Simulation summary

PBE predicts that O2 Si1 [C2] (remark: doubtful) has a hole eff. mass (directional harmonic avg.) of 4.787 mₑ.
PBE predicts that Al3 As2 Bi1 O12 [C2] has a theoretical band gap of 1.83 eV.
PBEsol predicts that SrPbTi2O6 [Pmm2] (+3% shear strain between [001] and [100]) has a wavenumber of the lowest-lying optical phonon at the Brillouin zone centre (negative if imaginary) of 62.45 cm-1, an average high-frequency dielectric constant of 6.569 and a mean long-wavelength refractive index of 2.563. Experiment gives Pb0.5Sr0.5TiO3 (alloy) a refractive index of 2.27 (film, at 532 nm).
LDA predicts that Ge2 Ni6 P1 [P-62m] has a V/N of 11.1 Å³/atom.
PBEsol gives wurtzite SiC (under +3.38% shear between [0001] and [1-100]) a theoretical E<sub>g</sub>^dir of 3.858 eV. In experiments on unstrained SiC (3C, F-43m), the smallest direct gap is 6.0 eV (298 K).
HSE06@PBE gives Bi2 Cl8 Mg3 S2 [C2/m] a theoretical E<sub>g</sub>^dir of 3.054 eV.
PBEsol gives Bi1 Li3 [P6<sub>3</sub>/mmc] (uniaxial [11-20] strain of +2.4%) (remark: without LO-TO splitting) a highest-frequency Γ mode without LO–TO splitting of 405 cm-1.
PET-MAD-S 1.6 (machine-learned potential) predicts that WRu3O8 [Pmmm] (-0.5% biaxial strain in the (001) plane) has a V/N of 10.6 Å³/atom.
optB86b-vdW gives Ca2Ti2MnO8 [C2/m] (+2% biaxial strain in the (001) plane) a largest atomic spin magnetic moment of 2.675 Bohr magnetons.
rVV10 gives Br5 Cd2 Cl1 Fe1 [P3m1] (-2.25% isotropic strain within the (0001) plane) a total magnetic moment per atom of 0.44 μ_B/atom.
GW (G0W0 from PBE) gives Bi1 Na1 O6 Zr2 [P4mm] (same cell size and shape as NaBiTi<sub>2</sub>O<sub>6</sub>) a theoretical band gap of 3.66 eV.
PBEsol gives Co1 F8 Mg3 [Cmmm] (+1% isotropic strain within the (100) plane) a lattice parameter along the a axis of 6.520 angstrom, a b lattice parameter of 6.634 angstrom, a unit cell dimension c of 6.219 angstrom, a volumetric mass density of 3.504 g/cm³, a mean NN distance of 1.996 angstrom and a minimum first-shell distance around F of 1.981 angstrom.
r²SCAN predicts that Pt3Cd [Pm-3m] (on the lattice of Pt3Zn) (remark: doubtful) has an avg. Fermi velocity v<sub>F</sub> of 4.553 10⁵ m/s.
PBE predicts that Ga3 N8 P1 Sc4 [Pm] has a density of states within about 0.4 eV of the Fermi energy of 0.169 states/eV per atom.
PBEsol gives a 2D sheet of Br6 Pb1 Zr1 (ε<sub>biax</sub> = -3% in plane) an ionization potential (IP) of 6.79 eV.
MACE-MPA-0 (machine-learned potential) predicts that HfAu2 [I4/mmm] (at 4 GPa) (remark: without LO-TO splitting) has a highest-frequency Γ mode without LO–TO splitting of 154 cm-1.